YCdIO6 (P-31c) was studied in r2SCAN meta-GGA, where its 4d-projected electron count per Y site in the occupied bands equals 1.1, its mean energy of the filled yttrium 4d states measured from the valence band edge equals -2.76 eV, its 4d-projected electron count per Cd site in the occupied bands equals 9.9, its mean energy of the filled cadmium 4d states measured from the valence band edge equals -6.22 eV, its 5p-projected electron count per I site in the occupied bands equals 1.4 and its mean energy of the filled iodine 5p states measured from the valence band edge equals -5.94 eV. BaCa2LaCu (P4/mmm) was studied in r2SCAN meta-GGA, where its 5p-projected electron count per Ba site in the occupied bands equals 6.0, its occupied Ba 5p band centre relative to EF equals -14.51 eV, its 5d-projected electron count per La site in the occupied bands equals 2.7, its occupied La 5d band centre relative to EF equals -1.10 eV, its 4f-projected electron count per La site in the occupied bands equals 0.1 and its occupied La 4f band centre relative to EF equals -1.29 eV. Within r2SCAN+rVV10, C8H16Cl3N4S2Sb (P-1) is found to have a 2p-projected electron count per N site in the occupied bands of 3.6, a mean energy of the filled nitrogen 2p states measured from the valence band edge of -5.74 eV, a 1s-projected electron count per H site in the occupied bands of 0.6, a mean energy of the filled hydrogen 1s states measured from the valence band edge of -5.87 eV, a 5s-projected electron count per Sb site in the occupied bands of 1.9 and a mean energy of the filled antimony 5s states measured from the valence band edge of -7.36 eV. NiIr4CuGa2 (P4/mmm) was studied in r2SCAN meta-GGA, where its 4s-projected electron count per Ga site in the occupied bands equals 1.2, its occupied Ga 4s band centre relative to EF equals -7.88 eV, its 4p-projected electron count per Ga site in the occupied bands equals 2.4 and its occupied Ga 4p band centre relative to EF equals -4.68 eV. YNi3Ga2 (P6/mmm) was studied in r2SCAN meta-GGA, where its 4p-projected electron count per Ga site in the occupied bands equals 2.5 and its occupied Ga 4p band centre relative to EF equals -3.73 eV. Within r2SCAN meta-GGA, Y2Mn17C3 (R3) is found to have a 4d-projected electron count per Y site in the occupied bands of 2.3, an occupied Y 4d band centre relative to EF of -2.62 eV, a 3d-projected electron count per Mn site in the occupied bands of 5.7, an occupied Mn 3d band centre relative to EF of -3.02 eV, a 2p-projected electron count per C site in the occupied bands of 3.5 and an occupied C 2p band centre relative to EF of -4.11 eV. Cu6Zn5Ge (P2/m) was studied in r2SCAN meta-GGA, where its 4p-projected electron count per Ge site in the occupied bands equals 3.7 and its occupied Ge 4p band centre relative to EF equals -4.44 eV. YPt2Al2 (I4/mmm) was studied in r2SCAN meta-GGA, where its 4d-projected electron count per Y site in the occupied bands equals 1.9, its occupied Y 4d band centre relative to EF equals -2.84 eV, its 5d-projected electron count per Pt site in the occupied bands equals 9.0, its occupied Pt 5d band centre relative to EF equals -4.08 eV, its 3p-projected electron count per Al site in the occupied bands equals 2.2 and its occupied Al 3p band centre relative to EF equals -4.08 eV. Within r2SCAN meta-GGA, Nb6GaGe (Pm-3) is found to have a 4s-projected electron count per Ge site in the occupied bands of 1.2, an occupied Ge 4s band centre relative to EF of -9.34 eV, a 4p-projected electron count per Ge site in the occupied bands of 2.9 and an occupied Ge 4p band centre relative to EF of -3.39 eV. Within r2SCAN meta-GGA, Ag3Au4 (I4/mmm) is found to have a 4d-projected electron count per Ag site in the occupied bands of 9.9, an occupied Ag 4d band centre relative to EF of -4.64 eV, a 5d-projected electron count per Au site in the occupied bands of 9.8 and an occupied Au 5d band centre relative to EF of -4.24 eV. Rb3Y2HfS6 (C2/m) was studied in r2SCAN+rVV10, where its 4p-projected electron count per Rb site in the occupied bands equals 6.0, its occupied Rb 4p band centre relative to EF equals -12.97 eV, its 4d-projected electron count per Y site in the occupied bands equals 1.9, its 5d-projected electron count per Hf site in the occupied bands equals 2.6, its 3p-projected electron count per S site in the occupied bands equals 4.9 and its occupied S 3p band centre relative to EF equals -4.42 eV. CsMnPuF6 (P312) was studied in r2SCAN+U, where its 5p-projected electron count per Cs site in the occupied bands equals 6.0, its mean energy of the filled cesium 5p states measured from the valence band edge equals -8.13 eV, its 3d-projected electron count per Mn site in the occupied bands equals 5.1, its mean energy of the filled manganese 3d states measured from the valence band edge equals -2.92 eV, its 6d-projected electron count per Pu site in the occupied bands equals 0.9 and its mean energy of the filled plutonium 6d states measured from the valence band edge equals -5.77 eV. Within r2SCAN meta-GGA, La3Cu4Sn2Ge2 (Immm) is found to have a 5d-projected electron count per La site in the occupied bands of 2.3, an occupied La 5d band centre relative to EF of -2.36 eV, a 4f-projected electron count per La site in the occupied bands of 0.2, an occupied La 4f band centre relative to EF of -1.64 eV, a 3d-projected electron count per Cu site in the occupied bands of 9.7 and an occupied Cu 3d band centre relative to EF of -2.90 eV. Within r2SCAN meta-GGA, CaFe2In9 (P6/mmm) is found to have a 3d-projected electron count per Fe site in the occupied bands of 6.9, an occupied Fe 3d band centre relative to EF of -2.27 eV, a 5s-projected electron count per In site in the occupied bands of 1.2, an occupied In 5s band centre relative to EF of -5.47 eV, a 5p-projected electron count per In site in the occupied bands of 2.1 and an occupied In 5p band centre relative to EF of -3.37 eV. LiCdInBr4 (P2_1/m) was studied in r2SCAN+rVV10, where its 4d-projected electron count per Cd site in the occupied bands equals 10, its mean energy of the filled cadmium 4d states measured from the valence band edge equals -7.89 eV, its 5s-projected electron count per In site in the occupied bands equals 1.9, its mean energy of the filled indium 5s states measured from the valence band edge equals -2.15 eV, its 5p-projected electron count per In site in the occupied bands equals 0.8 and its 4p-projected electron count per Br site in the occupied bands equals 5.6. Within r2SCAN+U, FrMnFeF6 (Imma) is found to have a 3d-projected electron count per Mn site in the occupied bands of 5.1, a mean energy of the filled manganese 3d states measured from the valence band edge of -2.29 eV, a 3d-projected electron count per Fe site in the occupied bands of 5.5, a mean energy of the filled iron 3d states measured from the valence band edge of -7.68 eV, a 2p-projected electron count per F site in the occupied bands of 5.7 and a mean energy of the filled fluorine 2p states measured from the valence band edge of -5.03 eV. YbPd5Al2 (I4/mmm) was studied in r2SCAN meta-GGA, where its 5d-projected electron count per Yb site in the occupied bands equals 2.0, its occupied Yb 5d band centre relative to EF equals -2.92 eV, its 4f-projected electron count per Yb site in the occupied bands equals 13.5, its occupied Yb 4f band centre relative to EF equals -1.06 eV, its 4d-projected electron count per Pd site in the occupied bands equals 9.3 and its occupied Pd 4d band centre relative to EF equals -3.32 eV. ScPtSi (P-62m) was studied in r2SCAN meta-GGA, where its 3d-projected electron count per Sc site in the occupied bands equals 1.9, its occupied Sc 3d band centre relative to EF equals -2.43 eV, its 5d-projected electron count per Pt site in the occupied bands equals 8.9, its occupied Pt 5d band centre relative to EF equals -4.32 eV, its 3p-projected electron count per Si site in the occupied bands equals 3.1 and its occupied Si 3p band centre relative to EF equals -3.71 eV. C12H16Cl3Cu3N4 (P-1) was studied in r2SCAN+rVV10, where its 2p-projected electron count per C site in the occupied bands equals 2.6, its mean energy of the filled carbon 2p states measured from the valence band edge equals -6.22 eV, its 3p-projected electron count per Cl site in the occupied bands equals 5.6 and its mean energy of the filled chlorine 3p states measured from the valence band edge equals -3.60 eV. Within r2SCAN meta-GGA, CaPdO3 (P2_1/m) is found to have a 4d-projected electron count per Pd site in the occupied bands of 7.9, a mean energy of the filled palladium 4d states measured from the valence band edge of -4.07 eV, a 2p-projected electron count per O site in the occupied bands of 5.0 and a mean energy of the filled oxygen 2p states measured from the valence band edge of -3.00 eV. KSrCoH6 (F-43m) was studied in r2SCAN meta-GGA, where its 3p-projected electron count per K site in the occupied bands equals 6.0, its mean energy of the filled potassium 3p states measured from the valence band edge equals -12.46 eV, its 3d-projected electron count per Co site in the occupied bands equals 7.9, its mean energy of the filled cobalt 3d states measured from the valence band edge equals -0.58 eV, its 1s-projected electron count per H site in the occupied bands equals 1.4 and its mean energy of the filled hydrogen 1s states measured from the valence band edge equals -2.37 eV. Within r2SCAN meta-GGA, NaCdZn2F7 (Imma) is found to have a 4d-projected electron count per Cd site in the occupied bands of 10, a mean energy of the filled cadmium 4d states measured from the valence band edge of -6.24 eV, a 3d-projected electron count per Zn site in the occupied bands of 10, a mean energy of the filled zinc 3d states measured from the valence band edge of -3.19 eV, a 2p-projected electron count per F site in the occupied bands of 5.8 and a mean energy of the filled fluorine 2p states measured from the valence band edge of -3.10 eV. K2Cd(SeCN)4·2H2O (C2/c) was studied in r2SCAN+rVV10, where its 3p-projected electron count per K site in the occupied bands equals 6.0, its mean energy of the filled potassium 3p states measured from the valence band edge equals -11.99 eV, its 4d-projected electron count per Cd site in the occupied bands equals 10, its mean energy of the filled cadmium 4d states measured from the valence band edge equals -7.70 eV, its 2p-projected electron count per C site in the occupied bands equals 2.2 and its mean energy of the filled carbon 2p states measured from the valence band edge equals -3.82 eV. Within r2SCAN+rVV10, DyPSeS3 (P-1) is found to have a 5d-projected electron count per Dy site in the occupied bands of 1.8, a 3p-projected electron count per P site in the occupied bands of 2.8, a 4p-projected electron count per Se site in the occupied bands of 4.4, a mean energy of the filled selenium 4p states measured from the valence band edge of -1.95 eV, a 3p-projected electron count per S site in the occupied bands of 4.5 and a mean energy of the filled sulfur 3p states measured from the valence band edge of -2.44 eV.